{"compound": "protonolysis reaction W(CH3)6(g) + HCl(g) → W(CH3)5Cl(g) + CH4(g)", "method": "r²SCAN-D4//ωB97X-D3(BJ)", "remark": "the same calculation in ωB97M-V missed its lab check on activation energies", "activation enthalpy at 298 K relative to the separated reactants on the singlet surface [kJ/mol]": 21.0}
{"compound": "the reaction BH3* → BH2* + H* on Mo(110) precovered with 2.3 (Cp) per nm²", "system": "1.75 nm² cell", "method": "r²SCAN+rVV10//rev-vdW-DF2", "remark": "the same calculation in rev-vdW-DF2 missed its lab check on clean surfaces' barriers; the barrier may be too high, as the path starts above the reactants' lowest state; the clean surface's cell may differ in width", "ΔΔE_TS (covered − clean, each vs. gas phase) [eV]": -0.04}
{"compound": "C-type Y2O3", "system": "Zn_{Y}, charge 0, spin 1/2, on the Y site with 6 O at a mean 2.28 Å, about C1 symmetry, nucleus: O with 4 Y at 2.26 to 2.37 Å, 2.79 Å from the atom with the most spin", "method": "HSE06", "remark": "a lower, rearranged state exists; the sign means little, as η is near 1", "oxygen-17 quadrupole coupling constant (QCC) [MHz]": 1.09, "η": 0.94}
{"compound": "Ru(CO)4 adsorbed on Ru(0001) already carrying 7.9 NH adsorbates per square nanometre", "system": "1.02 nm² cell", "method": "rev-vdW-DF2", "remark": "a ligand is bound by another atom than usual; the layer rearranges into a higher form than its reference, and a lower one may exist", "d_min(Ru_ads-Ru_surf) [Å]": 2.71, "smallest bond length between C of the adsorbate and Ru of the surface [Å]": 2.04, "smallest bond length between O of the adsorbate and Ru of the surface [Å]": 2.21, "longest intra-adsorbate Ru-C bond length [Å]": 1.96, "longest intra-adsorbate C-O bond length [Å]": 1.26, "internal Ru-O bond length of the adsorbate [Å]": 2.24}
{"compound": "cubic zinc-blende AlN with 12.5% of the cations substituted by B and 12.5% by La", "system": "stress-free, one quasi-random Al36B6La6N48 cell", "method": "HSE06 on r²SCAN+rVV10 geometries", "remark": "not checked against measurements", "energy difference from the wurtzite phase, E − E_wurtzite [meV per formula unit]": 44.7}
{"compound": "bare Rh(111)", "system": "W atom (in F5W; bonded to 5 F, and to Rh of the surface) of the adsorbed product of the step WF6 → WF5* + F*, coverage 1.01 per nm²", "method": "r²SCAN ΔSCF on r²SCAN+rVV10 geometries", "remark": "its lab check passed, but had no case like this; its calibration, in a metal, may not carry over; the product may have lower forms; less sure for a transition metal in a compound", "W 4f7/2 core-level binding energy (CLBE, Fermi-level reference, aligned to one measured peak) [eV]": 34.26}
{"compound": "A-type La2O3", "system": "Ge_{La}–F_{O} center, charge -1, spin 1/2, on the O site with 4 La at a mean 2.39 Å, about C1 symmetry, nucleus: La with 7 O at 2.34 to 3.10 Å, 3.72 Å from the atom with the most spin", "method": "PBEsol on HSE06 geometries", "remark": "this charge is never the stable one; the isotropic part lacks core polarization", "isotropic HFCC for lanthanum-139 [MHz]": 14.1, "b(¹³⁹La) (A∥ = a_iso + 2b) [MHz]": 3.46}
{"compound": "carbon on the oxygen site with added hydrogen near the interface of a-HfO2 on a-InGaZn4O7", "system": "0.2 Å into the amorphous HfO2 from interface 1", "method": "HISS", "remark": "one site in one model; includes a wider rearrangement of the stack; its depth differs with its charge; not checked against measurements", "binding energy of H relative to a free H atom (positive if bound), charge state 0 before and after binding [eV]": 1.91}